Simulation summary

## BaSrMgP$_{2}$ [Cmc2$_{1}$], electrons
r2SCAN with spin–orbit coupling results
S at carrier concentration 1e+18 cm⁻³ and T = 900 K: -640 μV K⁻¹
S at carrier concentration 1e+19 cm⁻³ and T = 900 K: -444 μV K⁻¹
S at carrier concentration 1e+20 cm⁻³ and T = 900 K: -259 μV K⁻¹
S at carrier concentration 1e+21 cm⁻³ and T = 900 K: -116 μV K⁻¹

## TaVO$_{5}$ [P4/n], electrons
HSE06 with spin–orbit coupling results
S at carrier concentration 1e+18 cm⁻³ and T = 900 K: -703 μV K⁻¹
S at carrier concentration 1e+19 cm⁻³ and T = 900 K: -505 μV K⁻¹
S at carrier concentration 1e+20 cm⁻³ and T = 900 K: -308 μV K⁻¹
S at carrier concentration 1e+21 cm⁻³ and T = 900 K: -123 μV K⁻¹

## n = 3 Ruddlesden-Popper Ca$_{4}$Ti$_{3}$O$_{10}$, holes
HSE06 results
remark: The holes are so heavy that they may hop rather than move in bands, which the calculation assumes
S at carrier concentration 1e+18 cm⁻³ and T = 900 K: 871 μV K⁻¹
S at carrier concentration 1e+19 cm⁻³ and T = 900 K: 672 μV K⁻¹
S at carrier concentration 1e+20 cm⁻³ and T = 900 K: 474 μV K⁻¹
S at carrier concentration 1e+21 cm⁻³ and T = 900 K: 275 μV K⁻¹

## MgZnS$_{2}$ [R3m], electrons
r2SCAN with spin–orbit coupling results
S at carrier concentration 1e+18 cm⁻³ and T = 900 K: -450 μV K⁻¹
S at carrier concentration 1e+19 cm⁻³ and T = 900 K: -257 μV K⁻¹
S at carrier concentration 1e+20 cm⁻³ and T = 900 K: -98 μV K⁻¹

## MgAl$_{2}$Se$_{4}$ [R$\bar{3}$m], holes
r2SCAN with spin–orbit coupling results
S at carrier concentration 1e+18 cm⁻³ and T = 900 K: 685 μV K⁻¹
S at carrier concentration 1e+19 cm⁻³ and T = 900 K: 488 μV K⁻¹
S at carrier concentration 1e+20 cm⁻³ and T = 900 K: 298 μV K⁻¹
S at carrier concentration 1e+21 cm⁻³ and T = 900 K: 152 μV K⁻¹

## BaSb2Xe5F22 [Fmmm], holes
r2SCAN with spin–orbit coupling results
remark: The holes are so heavy that they may hop rather than move in bands, which the calculation assumes
S at carrier concentration 1e+18 cm⁻³ and T = 900 K: 709 μV K⁻¹
S at carrier concentration 1e+19 cm⁻³ and T = 900 K: 511 μV K⁻¹
S at carrier concentration 1e+20 cm⁻³ and T = 900 K: 311 μV K⁻¹
S at carrier concentration 1e+21 cm⁻³ and T = 900 K: 94 μV K⁻¹

## DyAsS [Pnma], holes
r2SCAN with spin–orbit coupling results
remark: The undoped crystal's own electrons and holes change the coefficient by 10 μV/K or more up to 10¹⁹ per cm³ at 300 K, up to 10¹⁹ at 600 K and up to 10²⁰ at 900 K, and the second set's often at heavier doping and lower temperature too. Those values, of which some even have their sign reversed, hang on the gap, and on giving electrons and holes the same relaxation time. r2SCAN usually makes a gap too narrow. In the DFT code and without spin-orbit coupling, HSE06 gives these bands a gap of 0.03 eV
S at carrier concentration 1e+18 cm⁻³ and T = 900 K: -69 μV K⁻¹
S at carrier concentration 1e+19 cm⁻³ and T = 900 K: -47 μV K⁻¹
S at carrier concentration 1e+20 cm⁻³ and T = 900 K: 85 μV K⁻¹
S at carrier concentration 1e+21 cm⁻³ and T = 900 K: 94 μV K⁻¹

## BaAg$_{2}$ZrS$_{4}$ [I222], electrons
r2SCAN with spin–orbit coupling results
remark: The undoped crystal's own electrons and holes change the coefficient by 10 μV/K or more up to 10¹⁸ per cm³ at 900 K, and the second set's often at heavier doping and lower temperature too. Those values hang on the gap, and on giving electrons and holes the same relaxation time. r2SCAN usually makes a gap too narrow. HSE06 gives these bands a gap of 1.59 eV
S at carrier concentration 1e+18 cm⁻³ and T = 900 K: -655 μV K⁻¹
S at carrier concentration 1e+19 cm⁻³ and T = 900 K: -501 μV K⁻¹
S at carrier concentration 1e+20 cm⁻³ and T = 900 K: -308 μV K⁻¹
S at carrier concentration 1e+21 cm⁻³ and T = 900 K: -140 μV K⁻¹

## LiYSe$_{2}$ [R$\bar{3}$m], holes
r2SCAN with spin–orbit coupling results
S at carrier concentration 1e+18 cm⁻³ and T = 900 K: 675 μV K⁻¹
S at carrier concentration 1e+19 cm⁻³ and T = 900 K: 477 μV K⁻¹
S at carrier concentration 1e+20 cm⁻³ and T = 900 K: 284 μV K⁻¹
S at carrier concentration 1e+21 cm⁻³ and T = 900 K: 119 μV K⁻¹

## ZnGaPS [R3m], electrons
HSE06 with spin–orbit coupling results
S at carrier concentration 1e+18 cm⁻³ and T = 900 K: -644 μV K⁻¹
S at carrier concentration 1e+19 cm⁻³ and T = 900 K: -446 μV K⁻¹
S at carrier concentration 1e+20 cm⁻³ and T = 900 K: -258 μV K⁻¹
S at carrier concentration 1e+21 cm⁻³ and T = 900 K: -121 μV K⁻¹

## CuPt-ordered In$_{2}$AsP, holes
HSE06 with spin–orbit coupling results
S at carrier concentration 1e+18 cm⁻³ and T = 900 K: 537 μV K⁻¹
S at carrier concentration 1e+19 cm⁻³ and T = 900 K: 427 μV K⁻¹
S at carrier concentration 1e+20 cm⁻³ and T = 900 K: 246 μV K⁻¹
S at carrier concentration 1e+21 cm⁻³ and T = 900 K: 105 μV K⁻¹

## Mg$_{3}$Nb$_{2}$O$_{8}$ [C2/m], electrons
HSE06 with spin–orbit coupling results
S at carrier concentration 1e+18 cm⁻³ and T = 900 K: -835 μV K⁻¹
S at carrier concentration 1e+19 cm⁻³ and T = 900 K: -636 μV K⁻¹
S at carrier concentration 1e+20 cm⁻³ and T = 900 K: -438 μV K⁻¹
S at carrier concentration 1e+21 cm⁻³ and T = 900 K: -243 μV K⁻¹